Simulation summary

| formula | space group | system | theory | remark | result |
|---|---|---|---|---|---|
| amorphous 4:2:3 indium-gallium-zinc oxide | - | Zn atom (bonded to 4 O; 2.01 Å from the defect) at an O vacancy holding one H (charge +1; as H on metal; the missing O was bonded to 1 In, 1 Ga and 1 Zn; nearest metals Ga at 2.0 Å, Zn at 2.0 Å, In at 2.2 Å, In at 3.2 Å and In at 3.3 Å) | HSE06 on r2SCAN geometries | such values missed their lab check; a learned potential made the glass; includes a lasting rearrangement of the glass | quadrupole coupling C_Q of ⁶⁷Zn 36.6 MHz |
| m-HfO2 (P21/c) | - | in-plane lattice fixed to the polar phase's (111) plane at -3% biaxial strain, most stable orientation of this phase | LDA | not checked against measurements; the monoclinic phase is strongly distorted | energy relative to the polar Pca21 film -6.4 meV per formula unit |
| amorphous InGaO_x (In/Ga = 1/2) | - | O atom (bonded to 1 In and 2 Ga; 2.86 Å from the defect) at interstitial H (charge +1; as a hydroxyl; nearest metals Ga at 2.5 Å, In at 2.6 Å, In at 2.6 Å, In at 2.9 Å and In at 2.9 Å) | HSE06 on r2SCAN geometries | such values missed their lab check; a learned potential made the glass; includes a lasting rearrangement of the glass | quadrupole coupling C_Q of ¹⁷O 5.36 MHz |
| aqueous cleavage of the As-O bond of As(OH)2-OAs(OH)2 (a cluster model of the native oxide of a III-V compound of As) by H3PO4 | - | with 3 extra water molecules treated explicitly, 1 mol L⁻¹ etchant, direct pathway involving no adduct | PBE0-D3(BJ)/SMD//B3LYP-D4 | this method missed its lab check | Gibbs energy of the reactant complex relative to the separated reactants (25 °C) 23.1 kJ/mol; Gibbs energy of the transition state relative to the separated reactants (As-O forms and As-O breaks, 25 °C) 59.8 kJ/mol; Gibbs energy of the product complex relative to the separated reactants (25 °C) 10.0 kJ/mol |
| Si vacancy near the interface of SiO2 on Si(001) under 1.5% biaxial tension | - | 2.1 Å on the Si side of interface 1, site bonded to 4 Si atoms | HISS | one site in one model; the defect moves or rebonds away from this site; includes a wider rearrangement of the stack; a lower state of another sort isn't counted; the same calculation in HSE06 missed its lab check | effective correlation energy U (charge 0) 0.90 eV; effective correlation energy U (charge -1) 0.31 eV |
| C | Fd-3m | interstitial Na, charge +1, no free-carrier scattering | r2SCAN + T-matrix and Boltzmann transport | this method missed its lab check on dopants that give free carriers | lattice thermal conductivity at 300 K (1e17 defects/cm³) 2320 W/(m K); lattice thermal conductivity at 300 K (1e18 defects/cm³) 2150 W/(m K); lattice thermal conductivity at 300 K (1e19 defects/cm³) 1400 W/(m K); lattice thermal conductivity at 300 K (1e20 defects/cm³) 582 W/(m K); lattice thermal conductivity at 300 K (1e21 defects/cm³) 226 W/(m K) |
| V3Si | Pm-3n | randomly placed V vacancies, 6.2 per 100 lattice sites, or 8% of the V sites | PBEsol | - | density of states at the Fermi level 1.1 states/(eV atom) |
| monoclinic gallia | - | Sn dopant on a Ga site, octahedrally coordinated Ga site, q = +1, without phonon-carrier scattering, orientation-averaged | HSE06 (partly with r2SCAN force constants) + T-matrix and Boltzmann transport | the same calculation in r2SCAN missed its lab check on dopants that give free carriers; the defect's scattering is probably a little low | threshold defect concentration (lowering the lattice thermal conductivity at 300 K by 10%) 2.3e+20 cm⁻³ |